When tetragonal BaTiO₃ with Na replacing Ba at the 180° domain wall on (100) (with a and b clamped to SrTiO3, charge -1, defect at (0, 0, 0) of the non-polar parent's cell, one defect per 65 Å² of wall, wall moving held flat) is calculated with PBEsol on r2SCAN+rVV10 geometries (remark: not checked against measurements; the defect partly reverses its neighbours; uncorrected for its images' field, which can attract the wall), the domain-wall step barrier through the defect, easier direction is 0.338 eV, the barrier to the wall stepping through the defect in the less favorable direction is 0.377 eV, the overall energy barrier for the domain wall to pass the defect, easier direction is 0.379 eV and the highest overall energy barrier for domain-wall motion past the defect in the harder direction is 0.379 eV.
We ran DFT (r2SCAN) on an O atom (bonded to 3 Ga; 3.38 Å from the defect) at an O vacancy (charge 0; the missing O was bonded to 4 Ga; nearest metals Ga at 1.5 Å, Ga at 1.8 Å, Ga at 2.3 Å, Ga at 2.3 Å and Ga at 3.4 Å) in am-Ga₂O₃ (remark: such values missed their lab check; a learned potential made the glass) and found that its oxygen-17 quadrupolar coupling C_Q is 5.62 MHz and its ηQ is 0.37.
We ran ωB97M-V//ωB97X-D3(BJ) on the gas-phase dissociative ionization e⁻ + Si(NH2)(OMe) → Si(OMe) + NH2⁺ + 2 e⁻ (remark: not checked against measurements) and found that its Eth (thermochemical, 0 K) is 15.63 eV.
When w-ZnO ((0001) film at +2% biaxial strain, single domain) is calculated with DFT (LDA) (remark: not checked against measurements), the 33 component of the piezoelectric stress tensor e is 1.60 C/m2, the 31 component of the piezoelectric stress tensor e is -0.52 C/m2, the 15 component of the piezoelectric stress tensor e is -0.46 C/m2 and the effective piezoelectric stress coefficient e31,f of a clamped film is -1.44 C/m2.
We ran harmonic transition-state theory on optB88-vdW//rev-vdW-DF2 on the reaction AlH2(iPr-amd)* → AlH2* + iPr-amd* on Al/Ni-terminated NiAl(110) (iPr-amd: N,N'-diisopropylacetamidinate) (remark: the same calculation in rev-vdW-DF2 missed its lab check on barriers; a much lower path may exist; further bonds break past the saddle) and found that its 200 °C forward rate constant, log10(k/s⁻¹) is -16.9, its 300 °C forward rate constant, log10(k/s⁻¹) is -11.8, its 400 °C forward rate constant, log10(k/s⁻¹) is -8.1, its log10 of the reverse rate constant in s⁻¹ at 300 °C, per site at unit coverages is -4.1 and its log10 γ at 300 °C, γ = reaction probability per gas-surface collision is -10.9.
When an orthorhombic (Pca2_1) Hf₀.₅Zr₀.₅O₂(001) ferroelectric capacitor with Ti-terminated TiN(111) electrodes at zero bias (6 cation planes thick, ordered alloy, rock-salt TiN strained to fit the film, abrupt single-domain model, polarization counted from cubic fluorite) is calculated with PBEsol with a finer k-mesh on r2SCAN+rVV10 geometries (remark: the same calculation in r2SCAN+rVV10 missed its lab check; the film is so thin that its interfaces distort its middle; includes any change in the interface's bonding), the change in the interfacial barrier EC − EF on ferroelectric switching (P away from minus toward the electrode) is 0.30 eV.
We ran r2SCAN+rVV10 on the reaction Zr-O + H2O → Zr-OH + H-O of one molecule with one Zr-O bond in amorphous Zr2Al2O7 (at one 2.28 Å bond picked as typical, with the attacked Zr bonded to 8 O, and the leaving O to 2 Al and 2 Zr at angles of 99°, 102° and 135° to the bond) (remark: a learned potential made the glass; other bonds change too) and found that its ZPE correction to the energy of the unreacted molecule next to the bond (relative to the free gas and bare glass) is 0.09 eV.
When polar orthorhombic HfO₂ (space group Pca2_1) with 6.25% of the cations replaced by La and 6.25% by Nb ((001) film at -2% biaxial strain, one quasi-random Hf28La2Nb2O64 cell) is calculated with r2SCAN+rVV10 (remark: not checked against measurements), the unit-cell dimension a is 5.152 angstrom, the b-axis lattice constant is 4.957 angstrom and the cell parameter c is 5.153 angstrom.
When an O vacancy in the near-interface region of crystalline monoclinic HfO₂(001) on amorphous SiO₂ (0.2 Å into the monoclinic HfO2 from interface 1, at a site bonded to 2 Hf + 1 Si) is calculated with TASK (remark: one site in one model; the same calculation in HSE06 missed its lab check), the trap level Et(0/-1) above EV of monoclinic HfO₂ is 4.92 eV.
We ran r2SCAN on HSE06 geometries on the vacancy–H complex (V_Si–Hᵢ) in 4H-SiC (4H polytype, charge -1, spin 1, on the hexagonal site of Si, about C3v symmetry, nucleus: Si with 4 C at 1.83 to 1.90 Å, 1.83 Å from the atom with the most spin, mean of 3 alike) and found that its Voronoi spin population of the atom is 0.000 electrons.
We ran PBEsol on r2SCAN+rVV10 geometries on a free-standing (001) film of 6 cation layers cut from polar orthorhombic (Pca21) ZrO2 (polar axis c, at -1.5% biaxial strain, with 1 × (OH⁻ added on the positive face and H⁺ added on the negative face) per 26 Å² cell) (remark: not checked against measurements) and found that its E_surf (mean of both faces, relative to the equally strained crystal and free H2O at 0 K) is 1.16 J m-2, its energy relative to the bulk monoclinic (P21/c) phase without strain and free H2O at 0 K is 378.3 meV per cation and its total energy of the uncleaved crystal at matching strain relative to that of undeformed monoclinic bulk (space group P21/c) is 66.6 meV per cation.
When the reaction O-H* + Hf(NMe2)4 → O-Hf(NMe2)3* + HNMe2 (Hf(NMe2)4 = tetrakis(dimethylamido)hafnium) at a full inhibitor layer of 1,2,4-triazole (bound by triazole + OH* → C2H2N3* + H2O; 4.2 per nm²), less one molecule per cell, on amorphous HfO₂ surface bearing 6.7 OH groups per nm² (1.19 nm² cell) is calculated with r2SCAN+rVV10 (remark: one patch of a glass that a learned potential made), the reacting H-N distance at the transition state is 1.53 angstrom, the reacting Hf-O distance at the transition state is 2.20 angstrom, the reacting O-H distance at the transition state, shortest of 3 is 1.11 angstrom, the maximum reacting O-H separation at the transition state among 3 is 1.22 angstrom and the reacting Hf-N distance at the transition state is 2.20 angstrom.
When an O atom (bonded to 3 Co of the surface; one of 2 alike) of reacted O2 (split into 2 × O (on Co)) on bare (0001)-oriented cobalt surface (coverage 1.19 per nm²) is calculated with r2SCAN+rVV10 (remark: other products may be lower), the shortest O(adsorbate)–Co(surface) bond length is 1.85 angstrom, the longest adsorbate–surface O–Co bond is 1.86 angstrom and the height along the surface normal, measured from the adsorbate-free slab's topmost heavy atom is 1.2 angstrom.
When an isolated P⁰–As⁰ atom pair (lowest electronic state found, the interaction energy over the bare nuclei's repulsion) is calculated with scalar-relativistic r2SCAN (remark: not checked against measurements), the screening function Φ(R = 0.2 Å) is 0.263, the screening function Φ(R = 0.25 Å) is 0.204, the screening function Φ(R = 0.3 Å) is 0.159, the screening function Φ(R = 0.35 Å) is 0.125, the screening function Φ(R = 0.4 Å) is 0.101 and the screening function Φ(R = 0.45 Å) is 0.0834.
We ran r2SCAN with semicore states on a Ga atom (bonded to 4 O at 1.80 to 1.89 Å) in low-density a-InGaZnO₄ model with ρ = 5.53 g·cm⁻³ (defect-free, quenched sample 7) (remark: such values missed their lab check; a learned potential made the glass) and found that its ⁷¹Ga quadrupolar coupling constant C_Q is 20.7 MHz.
We ran DFT (r2SCAN) on tetragonal (P42/nmc) HfO2 with Sr on 6.25% of the cation sites and compensating vacancies on 3.12% of the O sites, with the dopants filling adjacent cation planes in turn, normal to the polar phase's b axis (stress-free, Hf30Sr2O62 cell) (remark: not checked against measurements; the tetragonal cell is distorted, and is tetragonal only on average) and found that its short lattice constant of the pseudocubic cell is 5.112 angstrom, its intermediate pseudocubic lattice parameter is 5.128 angstrom and its pseudocubic long-axis length is 5.128 angstrom.